Simulation summary

Calculations on Ni3InBi (P-6m2, #187) with PBEsol yield a ΔHf of 0.0 eV atom⁻¹.
Calculations on a neutral Va_Si center (site 4 of 4) in Nb4IrPd3Si4 (Pm, #6) (24-site supercell) with mBEEF yield an electronic density of states near the Fermi level (within about 0.4 eV) of 0.504 states/eV per atom.
With MACE-MPA-0 (machine-learned potential), we obtain for a neutral Va_Ta center (site 2 of 3) in Ta3Cr5N4 (P4mm, #99) (48-atom supercell, elemental reference states) a formation energy of 2.8 eV.
With MACE-MPA-0 (machine-learned potential), we obtain for a Ti_V center in VW2B2 (P4/mbm, #127) (1/6 substitution) an energy of substitution of -0.2 eV.
Calculations on Mo substituting for V in γ-VH2 (Fm-3m) (1 in 16) with TM yield an electronic density of states near the Fermi level (within about 0.4 eV) of 0.538 states/eV per atom.
Calculations on a Ta_V center in Hf2VN3 (P-3m1, #164) (1/4 substitution) with MS-PBEl (remark: doubtful) yield an electronic density of states near the Fermi level (within about 0.4 eV) of 0.430 states/eV per atom.
Calculations on a neutral Va_Cu center in HfIrCu4 (F-43m, #216) (24-atom supercell, elemental reference states) with PBEsol yield a formation energy of 1.1 eV.
With optB86b-vdW, we obtain for a slab cut parallel to the (10-11) plane of Ti3In2 (roughly 8 Å in thickness, a {411} face of the cubic parent, outermost indium substituted with thallium) a theoretical band gap Eg of 0.0 eV.
With r2SCAN, we obtain for a neutral Ti_Ta center (site 1 of 2) in Ti4Ta3NbC8 (P-1, #2) (32-site supercell) an average outward relaxation of the first-neighbor shell around the defect of -0.012 Å and a max. displacement of host atoms of 0.015 Å.
With HSE06, we obtain for a HgZnO2(11-20) slab (R-3m, #166) (8.0 Å slab) an ionization potential (IP) of 6.4 eV.
Calculations on a neutral Al_Mg center in Mg3Y3PdCuAl (P3, #143) (27-atom supercell, elemental reference states) with r2SCAN yield a formation energy of -0.7 eV.
With HSEsol, we obtain for CaMg2AsSb (P3m1, #156) a theoretical band gap Eg of 1.5 eV.
With r2SCAN, we obtain for a neutral Va_Mo center in MoCoGe4 (Pmc21, #26) (24-site supercell) an average outward relaxation of the first-neighbor shell around the defect of -0.098 Å and a max. displacement of host atoms of 0.536 Å.
With PBEsol, we obtain for SrCaPt6Ga4 (P6/mmm, #191) a compression modulus of 148 GPa.
With r2SCAN, we obtain for Ni3AgCu4 (Pmm2) an electronic density of states near the Fermi level (within about 0.4 eV) of 0.801 states/eV per atom, a spin polarization ratio near the Fermi energy of -42.90 %, a VRH shear modulus G of 63.01 GPa, a VRH Young's modulus of 168.2 GPa, a maximum local spin moment of 0.500 μ_B and a polycrystalline Poisson's ratio ν (Hill average) of 0.334.
Calculations on Tl2MnSnCl6 (R-3, #148) with SevenNet-0 (machine-learned potential) (remark: not the ground state) yield a frequency of the lowest Γ-point optical mode (negative values denote imaginary frequencies) of 11.82 cm^-1.